DFT results

PbGe3TeSe3 (Cm) by DFT-PBE -> m_h* (harmonic average over directions) 0.307 m₀, G_H 13.53 GPa, modulus of elasticity (Hill average) 35.25 GPa, highest Gamma-point phonon wavenumber of the calculated cell 172.5 cm-1, Voigt-Reuss-Hill Poisson ratio ν_VRH 0.302, longitudinal sound speed in the polycrystalline material 2.863 km/s
Bi3SbSe3Te3, As substituting for Se (next to 3 Bi) in a sheet, 1 in 6 by DFT (LDA) (remark: doubtful) -> work function 5.55 eV
MoSSe (P-6m2, hexagonal), neutral native Se interstitial, 36 atoms per supercell by PBE+D3(BJ) -> greatest distance moved by any host atom 1.581 Å
Al6As4SbP (C222) by DFT (LDA) -> formation energy from the elements -0.45 eV atom⁻¹
MgLu2Ga (Fm-3m), (110) surface, 7.5 Å film by SCAN -> theoretical bandgap 0.00 eV
Zn2STe (R3m, rhombohedral) by DFT-PBEsol -> V/N 23.3 Å³ per atom
monoclinic GaAlO3 (C2/m), (001) surface, 16.5 Å film by PBE+D3 -> EA 5.15 eV
ScSbSeTe2, ultrathin sheet by HSEsol -> theoretical maximum bandgap in the neighbourhood of the Fermi energy 1.375 eV, theoretical occupied-unoccupied gap 1.375 eV
Ta2VC3 (I4/mmm), neutral C vacancy (next to 5 Ta and 1 V), 30-atom cell, from the pure elements by PET-OMAD-S (machine-learned potential) -> E_f 0.42 eV
NiRu (R-3m, rhombohedral) by MACE-MPA-0 (machine-learned potential) -> formation energy from the elements 0.17 eV atom⁻¹
AlIn2Ga2P5 (I-4m2), As substituting for P (next to 4 In), 1 in 25 by PET-OMat-S (machine-learned potential) -> substitution energy 0.15 eV
BPC2 (P2221) by DFT-PBEsol (remark: without LO-TO splitting) -> top zone-centre optical mode 1017 cm-1